Task: estimate the vdW-DF-cx result for Na2TaNbO6 (R3).
Answer: theoretical largest energy gap near the Fermi level 4.255 eV and theoretical energy separation between the highest filled and lowest empty states 4.255 eV

Q: What does PBEsol give for a neutral selenium-site vacancy (site 1 of 4) in a sheet of SnGeBi4Se4Te4 (28 atoms per supercell) (remark: doubtful)?
A: The conduction band minimum below the vacuum level is 4.72 eV.

Q: What does SevenNet-0 (machine-learned potential) give for Sc6GaB2Al3N12 (P31m)?
A: The volume is 11.7 A^3/atom.

Task: estimate the LDA result for a nanosheet of NiGaS2Br2.
Answer: electronic density of states near the Fermi level (within about 0.4 eV) 0.424 states/eV per atom and maximum local spin moment 0.000 Bohr magnetons